With r²SCAN+rVV10, we obtain for the etch step *Zn + *OH + HI(g) → *Zn-I + H2O(g) (HI turning OH into H2O) on ZnO(0001) (wurtzite), hydroxylated with 5.6 bridging OH/nm² (in-plane cell area of 1.08 nm²) (remark: not checked against measurements; no saddle was found; the polar slab has an unscreened field) an energy barrier measured from the path's initial state of 0.00 eV.

With ωB97M-V//ωB97X-D3(BJ), we obtain for gaseous Ir(CH3S)F5 (remark: spin-contaminated; a ground state's spin is unsure) a GS spin multiplicity of 2.

Calculations on an F atom (bonded to Nb; F-Nb 1.84 Å) of intact adsorbed NbF5 on Cu(111) (clean surface) (adsorbed at a surface density of 1.14 × 10¹⁴ per cm²) with r²SCAN on r²SCAN+rVV10 geometries (remark: a charge-transfer final state, so the main line may lie higher) yield a Bader charge of F with the core hole (hole charge included) of 0.03 e and a change in adsorbate Bader electron population from the ground state to the core-hole state (overestimates electron transfer) of 0.86.

With HSE06 on r²SCAN geometries, we obtain for an O atom (bonded to 3 In and 1 Zn; 3.57 Å from the defect) (the lower in coupling of 2 such) at an O vacancy (charge +2; the missing O was bonded to 3 In; nearest metals In at 2.0 Å, In at 2.5 Å, In at 3.4 Å, In at 3.5 Å and In at 3.7 Å) in amorphous In-Zn oxide (In:Zn = 2:1) (remark: such values missed their lab check; a learned potential made the glass) a C_Q (e²qQ/h) of ¹⁷O of 2.67 MHz.

Calculations on Nb in an interstitial position in TiAlN$_2$ in I4$_1$/amd, No. 141 (alloy with an ordered atomic arrangement) with RPBE on r²SCAN geometries (remark: not checked against measurements; it pushes an atom of Al off its site) yield a Nb defect formation energy (reference: elemental bulk Nb) of 8.08 eV.

With HISS, we obtain for a silicon vacancy near the interface of SiO$_2$ with the (001) surface of relaxed Si$_{0.75}$Ge$_{0.25}$ (3.8 Å from interface 1 toward the Si$_{0.75}$Ge$_{0.25}$ interior, site neighbours 1 Ge + 3 Si, Fermi level at the valence-band edge of Si$_{0.75}$Ge$_{0.25}$, relative to elemental Si) (remark: one site in one model; includes a wider rearrangement of the stack; the carrier is trapped on other atoms nearby; its rebonding leaves an atom further out short of a bond; the defect moves or rebonds away from this site; not checked against measurements) an E$_f$ (q = -2) of 5.40 eV.

With harmonic transition-state theory on RPBE//rev-vdW-DF2, we obtain for SiH$_4$* + I* -> SiH$_3$* + HI* on Si/Ti-terminated Ti$_5$Si$_3$ (0001) (remark: the program warned about an electronic state; a much lower path may exist; the path's real top is probably higher; only an estimate, as no saddle converged) a 200 °C forward rate constant per site at unit coverages, log10(k/s⁻¹) of -19.3, a 300 °C forward rate constant per site at unit coverages, log10(k/s⁻¹) of -13.5, a 400 °C forward rate constant per site at unit coverages, log10(k/s⁻¹) of -9.4 and a log10 of the reverse rate constant in s⁻¹ at 300 °C, per site at unit coverages of 5.7.

With G0W0@ωB97X-D3(BJ)//ωB97X-D3(BJ), we obtain for gaseous MoCl(NCMe)2 (name: bis(acetonitrile)chloromolybdenum) (remark: not checked against measurements) an E$_B$ of occupied level 7 (numbered from the HOMO, degenerate levels grouped) of 11.9 eV, an E$_B$ of occupied level 8 (numbered from the HOMO, degenerate levels grouped) of 12.0 eV, an E$_B$ of occupied level 9 (numbered from the HOMO, degenerate levels grouped) of 12.1 eV, an E$_B$ of occupied level 10 (numbered from the HOMO, degenerate levels grouped) of 12.9 eV, an E$_B$ of occupied level 11 (numbered from the HOMO, degenerate levels grouped) of 13.4 eV and an E$_B$ of occupied level 12 (numbered from the HOMO, degenerate levels grouped) of 13.9 eV.

With r²SCAN+rVV10, we obtain for the reaction Si-O + CH3OH → Si-OCH3 + H-O of one molecule with one Si-O bond in Si$_{40}$O$_{40}$N$_{18}$C$_{10}$H$_{14}$ model of amorphous SiOCN with 11 at.% hydrogen (for cleavage of one 1.63 Å bond selected for a low transition-state energy, where the attacked Si has 4 O neighbors and the departing O has 2 Si neighbors, with an Si–O–Si angle of 144°) (remark: the glass is a bond-switching model) a ZPVE contribution to the reactant-complex energy (w.r.t. the infinitely separated molecule and glass) of 0.05 eV, a change in zero-point energy from the isolated gas molecule and empty glass to the transition state of -0.05 eV and a change in zero-point energy on reaction (from the free molecule and the empty glass) of 0.06 eV.

Calculations on an In atom (bonded to 6 O; to 5 O without the defect; 4.00 Å from the defect) at an O vacancy holding two H (charge 0; as two H on metals; the missing O was bonded to 3 In and 1 Ga; nearest metals Ga at 1.8 Å, In at 2.3 Å, In at 2.4 Å, In at 2.5 Å and In at 3.6 Å) in amorphous 10:1:1 indium-gallium-zinc oxide with r2SCAN (remark: such values missed their lab check, which had only other elements; a learned potential made the glass; includes a lasting rearrangement of the glass) yield a ¹¹⁵In quadrupolar coupling constant C_Q of 113 MHz and a quadrupolar asymmetry parameter η$_Q$ of 0.64.

Calculations on an As atom (bonded to 1 As at 2.47 Å, 1 Ga at 2.51 Å and 2 In at 2.65 to 2.68 Å; bonded to the added As; 6.8 Å into the In0.5Ga0.5As from the interface) at As on Ga's site with added H (charge +1; 8.8 Å into the In0.5Ga0.5As from the interface) in a stack of Al$_2$O$_3$ on arsenic-terminated (001) In$_{0.5}$Ga$_{0.5}$As with PBEsol ΔSCF on HSE06 geometries (remark: atoms' shifts narrowly missed their lab check; one small model of the interface; the alloy is an ordered stand-in) yield an As 3d core-level shift relative to the same atom in the defect-free structure of 0.51 eV, an initial-state part of the defect-induced As 3d BE shift (same atom, with vs. without the defect) of 0.59 eV and an As 3d ΔBE, final-state part (with defect minus without, same atom) of -0.08 eV.

Calculations on the dissociation of adsorbed WCl$_5$ into adsorbed WCl$_4$ and Cl on W-covered, Si-terminated tetragonal WSi$_2$(112) (18.5 W nm⁻²) (A = 1.24 nm²) with r²SCAN+rVV10//rev-vdW-DF2 (remark: the same calculation in rev-vdW-DF2 missed its lab check on clean surfaces' barriers; an adsorbed state may be short-lived; it may split as it lands; the layer is metastable; the saddle is mainly another motion than the bond's breaking; further bonds break past the saddle) yield an activation barrier relative to the adsorbed reactant of 0.07 eV.

With HSE06, we obtain for a pair made of substitutional Zn and Cr in an interstitial position in Si (most favourable atomic arrangement for each defect charge) a defect relaxation volume for q = 0 of 9.8 Å³, a (dE_f/dε_∥)_min over orientations, (001) biaxial strain, tension positive, q = 0 of -96 meV/%, a (dE_f/dε_∥)_max over orientations, (001) biaxial strain, tension positive, q = 0 of -34 meV/%, a strain derivative of the defect formation energy for uniaxial stress along [110] (tensile strain positive), charge state 0, minimum over defect orientations of -57 meV/% and a rate of change of the formation energy with uniaxial-stress tensile strain along [110], q = 0, highest value over orientations of 11 meV/%.

With r2SCAN, we obtain for bulk BAs (F-43m) in which 1.56% of the boron sites are occupied by germanium (impurity density 5.7×10²⁰ cm⁻³) (neutral impurities periodically arranged on sites of -43m symmetry, cell dimensions from r2SCAN for the undoped crystal) (remark: not checked against measurements) a mean radius R$_1$ of the first coordination shell of Ge of 2.314 Å, a displacement of the Ge atom from its ideal lattice site of 0.00 Å and a mean nearest-neighbour distance at the substitution site in the pristine host of 2.072 Å.

With r2SCAN, we obtain for an O atom (bonded to 2 In and 2 Zn; 3.12 Å from the defect) at an O vacancy (charge 0; the missing O was bonded to 2 In and 2 Zn; nearest metals In at 1.4 Å, Zn at 1.7 Å, In at 2.6 Å, Zn at 2.7 Å and Zn at 3.0 Å) in amorphous InZnO_x (In/Zn = 1/1) (remark: such values missed their lab check; a learned potential made the glass; it may ionize in a larger cell) a C_Q (e²qQ/h) of ¹⁷O of -1.94 MHz and a quadrupolar asymmetry parameter η$_Q$ of 0.44.

With rev-vdW-DF2, we obtain for an ordered monolayer of the carboxylic acid C5H10O2 (R-COOH → RCOO* + H*, R = butyl, H* on a surface anion) on uncoated rutile-phase TiO$_2$(110) (areal density 3.49 nm⁻², 2-molecule supercell) (remark: this kind of calculation missed its lab check; sensitive to the slab's thickness; such changes were mostly too negative; protons moved, so the layer isn't quite the equation's product) a work function shift relative to the uncoated surface, from the vacuum potential step in the absence of band bending of -1.78 eV.

Calculations on CuBe in Pm$\bar{3}$m, No. 221 (under uniaxial tension along [111], all other stress components relaxed) with r2SCAN yield a deformation energy ΔE at 1% strain in tension of 1.0 meV/atom, a deformation energy ΔE at 2.5% strain in tension of 5.7 meV/atom, a deformation energy ΔE at 5% strain in tension of 20.9 meV/atom, a deformation energy ΔE at 7.5% strain in tension of 43.5 meV/atom and a deformation energy ΔE at 10% strain in tension of 71.6 meV/atom.

With r²SCAN+rVV10, we obtain for the etch step (*Ge)2SiCl2 + H(g) → (*Ge)SiHCl2 + *Ge• (H• breaking the Si-Ge back bond, from the Si side; once the site has reacted with 1 Cl2) on Cl-terminated Si$_{0.5}$Ge$_{0.5}$(100)-(2×1) with one Cl per dimer atom (cleaving the 2.43 Å bond of one Si at the site, initially bound to Cl (2.03, 2.09 Å) and Ge (2.37, 2.43 Å), 1.22 nm² slab cell) (remark: includes the strain of a crowded layer; one random arrangement of the alloy) an interatomic distance between the newly bonded Si and H atoms in the product of 1.49 Å.

Calculations on a pair made of a La dopant on a Hf site and Li in an interstitial position in monoclinic HfO$_2$ in P2$_1$/c, No. 14 (charge +2, spin 1, about C1 symmetry, nucleus: Hf with 7 O at 2.01 to 2.38 Å and 1 Li at 2.78 Å, 3.96 Å from the atom with the most spin) with DD-PBE0 on HSE06 geometries (remark: the isotropic part lacks core polarization) yield a ¹⁷⁷Hf Fermi contact hyperfine interaction of -12.6 MHz and an axial part (A∥ − A$_{iso}$)/2 of the ¹⁷⁷Hf hyperfine tensor of 0.52 MHz.

With DD-r²SCAN, we obtain for a pair made of an Al dopant on a Ga site and a Ga-site vacancy in InGaZnO$_4$ in P2/m, No. 10 (cation-ordered structure, total magnetic moment 1 μB for q = 0 and 0 μB for q = -1) (remark: one charge is never the lowest (negative U)) a ΔQ (0/-1) of 4.25 amu^½ Å and a largest single-atom relaxation between charge states 0 and -1 of 0.36 Å.

Calculations on N vacancy close to the GaN(1$\bar{1}$00)/Si$_3$N$_4$ interface (3.4 Å from the interface 2 plane, in GaN, coordinated to 4 Ga) with HSE06 (remark: one site in one model) yield a net magnetic moment (spin only) in charge state 0 of 1 μ_B, a nearest Ga–Ga spacing across the vacancy for q = 0 of 2.93 Å and a maximum Hirshfeld spin moment on a single atom (Ga), charge state 0 of 0.17 μ_B.

With HSE06 on r²SCAN geometries, we obtain for an O atom (bonded to 1 In and 2 Ga; 2.73 Å from the defect) at an O vacancy holding one H (charge -1; as H on metal; the missing O was bonded to 1 In and 2 Ga; nearest metals In at 1.7 Å, Ga at 1.9 Å, Ga at 2.4 Å, In at 3.2 Å and Ga at 3.4 Å) in amorphous InGaO_x (In/Ga = 2/1) (remark: such values missed their lab check; a learned potential made the glass; it may ionize in a larger cell; metals trap two of the electrons, and in HSE06 such forms are almost never as stable as charge +1; the sign means little, as η is near 1) a C_Q (e²qQ/h) of ¹⁷O of 4.58 MHz.

With PBEsol + non-self-consistent spin-orbit coupling on rescaled r²SCAN geometries, we obtain for a freestanding 2.45 nm (0001) film of Ta$_2$N in P$\bar{3}$m1, No. 164 ([1$\bar{1}$00] transport at 300 K, 15 atomic layers, two Ta-terminated surfaces with an as-cut outer Ta–N interlayer distance of 1.26 Å) (remark: not checked against measurements) a ballistic conductance divided by width (G$_b$/W) of 16.1 G₀/nm, a ballistic electrical conductance divided by cross-section area of 0.511 ×10¹⁵ S/m², a ratio of ballistic conductance per cross-sectional area to that of the bulk of 0.775 and an electrical conductivity normalized to the bulk value for the same constant relaxation time of 0.638.

Calculations on a pair made of a Sc dopant on an Al site and a N self-interstitial in AlN (charge 0, spin 1/2, about Cs symmetry, nucleus: Al with 5 N at 1.88 to 2.03 Å, 2.01 Å from the atom with the most spin) with PBEsol on HSE06 geometries (remark: the isotropic part lacks core polarization) yield an isotropic ²⁷Al HFCC of -21.3 MHz and an axial part b of the aluminum-27 hyperfine interaction (A∥ = A$_{iso}$ + 2b) of 1.09 MHz.

With rev-vdW-DF2//r²SCAN+rVV10, we obtain for atomic N adsorbed on chlorinated α-Al2O3(0001), with 5.1 terminal Cl and 5.1 bridging OH per nm² (coverage 0.73 per nm², reacted: NHCl (with HCl from the surface, on Al)) (remark: not checked against measurements; other products may be lower) an E$_{ads}$ for reactive adsorption from the gas phase (negative if exothermic) of -2.35 eV.

With HSE06 on r²SCAN geometries, we obtain for an O atom (bonded to 2 In and 1 Ga; 2.73 Å from the defect) at interstitial H (charge +1; as a hydroxyl; nearest metals Zn at 2.5 Å, In at 2.6 Å, In at 2.6 Å, In at 3.3 Å and Zn at 3.4 Å) in amorphous 4:1:1 indium-gallium-zinc oxide (remark: such values missed their lab check; a learned potential made the glass) a C_Q (e²qQ/h) of ¹⁷O of 5.60 MHz.

With binary-encounter-Bethe (BEB) theory on G0W0 levels//ωB97X-D3(BJ), we obtain for gaseous TaF2Cl3 (name: trichlorodifluorotantalum) (remark: not checked against measurements) a rate coefficient for ionization by electron impact (Maxwell–Boltzmann distribution, k_BT_e = 2 eV) of 1.5e-16 m³/s, a rate coefficient for ionization by electron impact (Maxwell–Boltzmann distribution, k_BT_e = 3 eV) of 1.8e-15 m³/s, a rate coefficient for ionization by electron impact (Maxwell–Boltzmann distribution, k_BT_e = 5 eV) of 1.5e-14 m³/s and a rate coefficient for ionization by electron impact (Maxwell–Boltzmann distribution, k_BT_e = 10 eV) of 9.4e-14 m³/s.

With LAK on r²SCAN geometries, we obtain for MgZnO$_2$ (space group 26, Pmc2₁) with an Nb concentration of 6.6×10²⁰ cm⁻³ on Zn sites (3.12% of them) (ordered alloy phase, periodic dopants in the neutral charge state, undoped r2SCAN lattice vectors, spin-orbit effects omitted) (remark: not checked against measurements) a magnetic moment per dopant atom of 2.01 μ_B, an on-site magnetic moment of niobium of 1.50 μ_B and a magnetic moment on the nearest neighbors of Nb of 0.13 μ_B.

With HSE06-D3(BJ)//r²SCAN+rVV10, we obtain for the reaction PH3(g) + Cl* → PH2* + HCl(g) (exchange with a surface group; the molecule's H atom bonds to the surface group's Cl atom, and the rest of the molecule stays on the surface) at a surface Ga atom on otherwise clean GaAs(001) c(4×4)α (H on a neighbouring As, middle dimer of its block, 1.28 nm² cell) (remark: not checked against measurements; includes a rearrangement after desorption) an energy required to desorb the gaseous product of -0.11 eV.

With r2SCAN, we obtain for Ti diffusion along the Σ13 symmetric tilt grain boundary of bcc Mo with boundary plane (431) and tilt axis [$\bar{1}$11] (remark: this method missed its lab check) a sum of migration energy along [$\bar{1}$11] and any defect formation energy of 3.14 eV, a sum of migration energy along [2$\bar{5}$7] and any defect formation energy of 3.20 eV, an activation energy in the easiest direction minus the bulk value of -1.42 eV and a Q$_{gb}$ − Q$_v$ + E$_{seg}$ (minimum over directions, E$_{seg}$ < 0 for segregation) of -1.46 eV.

With PBEsol, we obtain for the band of the C-C stretch of CH bonded to two C and Ru (the lower in wavenumber of 2 such; one mode per cell) at the reacting site before the step O-Ru(C5H5)* + H2O → O-Ru(OH)* + CpH (earlier: RuCp2 binds at O-H and loses Cp as CpH) on α-cristobalite SiO2(101) with 4.9 single silanols per nm² (1.6 nm² cell) (remark: not checked against measurements) an IR intensity per cell with the field normal to the surface of 6.6 km/mol.

With DD-PBE0 on HSE06 geometries, we obtain for a pair made of a C dopant on a B site and a Mg dopant on a B site in h-BN in P6$_3$/mmc, No. 194 (at the measured lattice, charge +1, spin 1/2, about C1 symmetry, nucleus: N with 2 B at 1.42 to 1.43 Å and 1 Mg at 1.97 Å, with the most spin) an isotropic part of the nitrogen-14 hyperfine tensor of 45.8 MHz, a dipolar hyperfine coupling T of ¹⁴N (A∥ = A$_{iso}$ + 2T) of 29.7 MHz, a ¹⁴N NQCC of 3.28 MHz and a Voronoi spin population of the atom of 0.574 electrons.